Computed values

amorphous SiO2 with 4.1 OH per nm², reaction Si(OH)(OtBu)3 → C12H27O4Si* + H* (by O-H scission; Si(OH)(OtBu)3 = tris(tert-butoxy)(hydroxy)silane) at a full inhibitor layer of (dimethylamino)trimethylsilane (bound by SiMe3(NMe2) + H* → SiC3H9* + C2H7N; 2.8 per nm²), less one molecule per cell,, 1.45 nm² cell by r²SCAN+rVV10 (remark: one patch of a glass that a learned potential made; the slab has a lower form) -> min of the two reacting H-O distances at the TS 1.18 angstrom, longer of the two reacting H-O distances at the TS 1.21 angstrom, min of the two reacting O-Si distances at the TS 1.84 angstrom, longer of the two reacting O-Si distances at the TS 1.86 angstrom
w-CoO(0001) with a bridging OH density of 5.7 × 10¹⁴ cm⁻² (Co native oxide model), reaction [C4H9O3P]H* + MoO2Cl2 → [C4H9O3P]MoOCl2(OH)* at a full inhibitor layer of butylphosphonic acid (bound by BuPO3H2 → PC4H10O3* + H*; 2.8 per nm²), simulation cell cross-section 1.40 nm² by r²SCAN+rVV10 -> min of the two reacting H-O distances at the TS 1.19 angstrom, longer of the two reacting H-O distances at the TS 1.20 angstrom, interatomic distance between the reacting molybdenum and oxygen atoms at the transition state 2.05 angstrom
clean TiN(100), reaction [C6H5N]H* + MoO2(acac)2 → [C6H5N]MoO2(acac)* + Hacac (MoO2(acac)2 = bis(acetylacetonato)dioxomolybdenum) at a full inhibitor layer of aniline (bound by aniline → C6H6N* + ½ H2; 4.5 per nm²), less one molecule per cell,, simulation cell cross-section 1.78 nm² by r²SCAN+rVV10 (remark: its electronic state is in doubt) -> interatomic distance between the reacting hydrogen and oxygen atoms at the transition state 1.08 angstrom, interatomic distance between the reacting molybdenum and nitrogen atoms at the transition state 2.01 angstrom, interatomic distance between the reacting nitrogen and hydrogen atoms at the transition state 1.49 angstrom, min of the two reacting Mo-O distances at the TS 2.05 angstrom, longer of the two reacting Mo-O distances at the TS 3.47 angstrom
amorphous HfO2 with 6.7 OH per nm², reaction O-H* + Hf(MeCp)2Me(OMe) → O-Hf(MeCp)2Me* + MeOH (Hf(MeCp)2Me(OMe) = methoxo(methyl)bis(methylcyclopentadienyl)hafnium) at a full inhibitor layer of ethanol (bound by EtOH + OH* → C2H5O* + H2O; 5.9 per nm²), 1.19 nm² cell by r²SCAN+rVV10 (remark: a surface atom is drawn up, over an unknown barrier; an unconfirmed saddle; one patch of a glass that a learned potential made) -> min of the two reacting H-O distances at the TS 1.18 angstrom, longer of the two reacting H-O distances at the TS 1.22 angstrom, min of the two reacting Hf-O distances at the TS 2.19 angstrom, longer of the two reacting Hf-O distances at the TS 2.33 angstrom
Cu2O(100) with 5.6 bridging OH per nm² (a model of copper's native oxide), reaction Ru(EtCp)2 → C14H17Ru* + H* (by C-H scission, and then H2O leaves to the gas; Ru(EtCp)2 = bis(ethylcyclopentadienyl)ruthenium) at a full inhibitor layer of 3-hexyne (bound by hexyne + H* → C6H11*; 2.8 per nm²), less one molecule per cell,, 1.43 nm² cell by r²SCAN+rVV10 -> interatomic distance between the reacting hydrogen and oxygen atoms at the transition state 1.23 angstrom, interatomic distance between the reacting carbon and copper atoms at the transition state 1.94 angstrom, interatomic distance between the reacting carbon and hydrogen atoms at the transition state 1.44 angstrom, interatomic distance between the reacting oxygen and copper atoms at the transition state 2.71 angstrom
bare (0001) face of cobalt, reaction [C4H9O3P]H* + MoO2Cl2 → [C4H9O3P]MoOCl2(OH)* at a full inhibitor layer of butylphosphonic acid (bound by BuPO3H2 → PC4H10O3* + ½ H2; 5.4 per nm²), less one molecule per cell,, simulation cell cross-section 1.47 nm² by r²SCAN+rVV10 -> min of the two reacting H-O distances at the TS 1.18 angstrom, longer of the two reacting H-O distances at the TS 1.23 angstrom, interatomic distance between the reacting molybdenum and oxygen atoms at the transition state 3.05 angstrom